Calculated properties

When Sn2GeO6 (space group Pbcn, No. 60) is calculated with r²SCAN+rVV10, the density is 6.90 g/cm³, the energy above competing phases is 45 meV/atom and the cohesive energy is 4.97 eV/atom.
When LiInO2 (space group R-3m) is calculated with r2SCAN, the density is 5.86 g/cm³, the energy above competing phases is 19 meV/atom and the cohesive energy is 4.35 eV/atom.